Calculated properties

| Crystal | Case | Functional | Remark | Result |
|---|---|---|---|---|
| carbon-doped GaSb (F-43m) with a dopant concentration of 2.7×10²⁰ atoms/cm³ (1.56% of the antimony replaced) | ordered doping with neutral centers, lattice parameters constrained to undoped r2SCAN+rVV10 values, excluding spin-orbit coupling | TASK on r2SCAN geometries | not checked against measurements | L-valley energy relative to the conduction band minimum in the undoped host 0.217 eV; L-valley energy shift with respect to the CB edge due to doping 0.064 eV; undoped-host conduction valley offset from the CBM at 0.81 along Γ→X 0.670 eV; dopant-induced change in the offset from the band edge of the conduction valley at 0.81 of the Γ–X line 0.130 eV |
| F-43m GaAs with [Pb_Ga] = 1.4×10²¹ cm⁻³ (6.25% of Ga sites) | periodic array of neutral dopants, at the undoped r2SCAN lattice, no spin-orbit coupling | HSE06 on r2SCAN geometries | not checked against measurements; its carriers are neither clearly free nor bound | L-valley energy relative to the conduction band minimum in the undoped host 0.414 eV |
| calcium-doped GaSb (F-43m) with a dopant concentration of 5.5×10²⁰ atoms/cm³ (3.12% of the gallium replaced) | neutral dopant superlattice, lattice fixed at the undoped r2SCAN+rVV10 value, 3m site, without SOC | TASK on r2SCAN geometries | not checked against measurements; another form is close in energy, and other methods may prefer it | L-valley energy relative to the conduction band minimum in the undoped host 0.225 eV; L-valley energy shift with respect to the CB edge due to doping -0.065 eV; undoped-host conduction valley offset from the CBM at 0.81 along Γ→X 0.684 eV; dopant-induced change in the offset from the band edge of the conduction valley at 0.81 of the Γ–X line -0.159 eV |
| AlSb (F-43m) with Si on 1.56% of the Al sites (2.7×10²⁰ cm⁻³) | periodic array of neutral dopants, at the undoped r2SCAN+rVV10 lattice, no spin-orbit coupling | TASK on r2SCAN geometries | not checked against measurements | L-valley energy relative to the conduction band minimum in the undoped host 0.373 eV; Γ-valley energy relative to the conduction band minimum in the undoped host 0.956 eV |